DFT results

crystal  symmetry  case  functional  remark  result
corundum (aluminium oxide)  -  complex formed by H in an interstitial position and Zn on the Al site (H_i–Zn_Al), M_tot = 1 μ_B at q = -1, M_tot = 0 μ_B at q = -2  r²SCAN  one charge is never the lowest (negative U); the pair isn't bound at some charges; this method missed its lab check  ε(2−/−) − E_v 4.53 eV; E_c − ε(2−/−) 2.62 eV
HfZrO4 (hafnium zirconate)  Pc, #7  Sr on the Hf site (Sr_Hf), M_tot = 1 μ_B at q = -1, M_tot = 0 μ_B at q = -2  HISS  one charge is never the lowest (negative U); this method missed its lab check  ε(2−/−) − E_v 1.49 eV; E_c − ε(2−/−) 5.00 eV
HfO2 (hafnium dioxide)  Pca2_1, #29  W on the Hf site (W_Hf), M_tot = 2 μ_B at q = -2, M_tot = 1 μ_B at q = -3  HSE  one charge is never the lowest (negative U)  ε(3−/2−) − E_v 5.12 eV; E_c − ε(3−/2−) 0.97 eV
α-quartz silicon dioxide  -  complex formed by P on the Si site and C on the O site (P_Si–C_O), ground-state configuration in each charge state  r²SCAN  not checked against measurements  ε(0/+) − E_v 2.37 eV; ∂(ε(+1/0) − E_VBM)/∂P 9 meV/GPa; pressure dependence of the (+1/0) level depth below E_C, d(E_C − E_T)/dP 84 meV/GPa